Simulation summary

- SrMgPd, (100) film, about 8 Å thick: HSE vacuum work function 3.6 eV
- In4AlP4Sb (space group I-4m2), (100) surface, 6.3 Å film: GGA-PBEsol (remark: doubtful) vacuum work function 4.7 eV
- monoclinic W3Al8(100) (space group C2/m), t_film = 13.4 Å: LDA vacuum work function 4.3 eV
- CaMg2Cu4, (100)-oriented film, ≈8-Å-thick layer, indices in the ordered crystal's lattice basis: r²SCAN vacuum work function 3.9 eV
- VPtGa (space group I4mm), (110) surface, 3.9 Å film: HSEsol vacuum work function 4.7 eV
- tetragonal Hf2FeCu(110) (space group P4/mmm), t_film = 6.6 Å: HSE (remark: doubtful) vacuum work function 4.0 eV
- Y2CuGa, (110)-oriented film, thickness ≈ 7 Å: GGA-PBEsol vacuum work function 3.7 eV
- tetragonal MgMnGe(100) (space group P4/nmm), t_film = 9.6 Å: LDA vacuum work function 4.4 eV
- tetragonal AgCuSb(100) (space group I4/mmm), t_film = 6.3 Å: r²SCAN vacuum work function 4.3 eV
- Sn2Se3 (space group R-3m), sheet, 2 layers: HISS vacuum work function 5.2 eV
- CaAu3Zn3, (0001) film, about 10 Å thick (on the ordered crystal's own axes), with Sr for the outermost Ca: HSE vacuum work function 2.8 eV
- hexagonal palladium monotelluride(10-10), t_film = 3.6 Å: r2SCAN+rVV10 vacuum work function 4.9 eV